compound, space group, case, functional, remark, result
Y4PtAl3, "Pmm2, orthorhombic", "-4.5% (010) biaxial strain, out-of-plane dimension fixed", MN12-L, -, density of electronic states g(E) within roughly 0.2 eV on either side of the Fermi level 0.795 states/eV per atom
YSc2As3, "I4/mmm, tetragonal", -, DFT (PBEsol), -, density of electronic states g(E) within roughly 0.2 eV on either side of the Fermi level 0.131 states/eV per atom; G_H 55.30 GPa; Young's modulus (Voigt–Reuss–Hill average) 137.1 GPa; C11 155.7 GPa; C12 77.27 GPa; C13 28.88 GPa
ZrFeSi, P4/nmm, -, DFT (r2SCAN), -, density of electronic states g(E) within roughly 0.2 eV on either side of the Fermi level 0.450 states/eV per atom; G_H 90.59 GPa; Young's modulus (Voigt–Reuss–Hill average) 226.5 GPa; C11 269.7 GPa; C12 95.33 GPa; C13 94.28 GPa
Sr3Pd, "P6_322, hexagonal", -, DFT (r2SCAN), "doubtful: the average over energy may be far from the value at the Fermi level itself, and can even change the other way", density of electronic states g(E) within roughly 0.2 eV on either side of the Fermi level 0.583 states/eV per atom